* PaS2Br2 (C2/m): r2SCAN+rVV10 energy above hull 61 meV/atom, cohesive energy 4.63 eV/atom, density 5.10 g/cm³, formation energy with spin-orbit coupling -1.432 eV/atom
* InZnTi6 (Pm-3): r²SCAN field gradient Vzz (Ti) 3.58 ×10²¹ V/m², field gradient's asymmetry (Ti) 0.14, quadrupole coupling size (Ti) 21.4 MHz, highest NQR line (Ti) 4.58 MHz, field gradient Vzz (Zn) 0.20 ×10²¹ V/m², field gradient's asymmetry (Zn) 0.81
* EuHPO4 (P2_1/c): HSE computed band gap 3.0 eV
* VMnBiO5 (P-1): r2SCAN+U hole mass (at 40° from the normal to the ab plane) 14 m_e, hole mass (at 10° from the normal to the bc plane) 26 m_e